Calculated properties

monoclinic O<sub>2</sub>Zr (P2<sub>1</sub>/c, no. 14), Cl-C pair (Cl<sub>O</sub>–C<sub>O</sub>), charge -1, on the O site with 4 Zr at 2.15 to 2.27 Å and the O site with 3 Zr at 2.05 to 2.16 Å, atom: Cl with 4 Zr at 2.43 to 2.93 Å, 7 O at 2.60 to 3.05 Å and 1 C at 2.82 Å, part of the defect by PBEsol ΔSCF on r²SCAN geometries (remark: such values missed their lab check, which had only other elements) -> core-level Cl 2p binding-energy shift (relative to Cl on O's site at charge +1) -0.64 eV
alpha-Al<sub>2</sub>O<sub>3</sub>, F-Cl pair (F<sub>O</sub>–Cl<sub>O</sub>), charge 0, atom: Cl with 4 Al at 2.18 to 2.34 Å, 9 O at 2.65 to 2.81 Å and 1 F at 2.67 Å, part of the defect by HSE06 ΔSCF on r²SCAN geometries (remark: such values missed their lab check, which had only other elements) -> core-level Cl 2p binding-energy shift (relative to Cl on O's site at charge +1) -0.55 eV
2H-Se<sub>2</sub>W, P-Cl pair (P<sub>Se</sub>–Cl<sub>Se</sub>), 2H polytype, at the measured lattice, charge 0, atom: Cl with 3 W at 2.47 Å, part of the defect by HSE06 ΔSCF on r²SCAN geometries (remark: such values missed their lab check, which had only other elements) -> core-level Cl 2p binding-energy shift (relative to Cl on Se's site at charge +1) -0.48 eV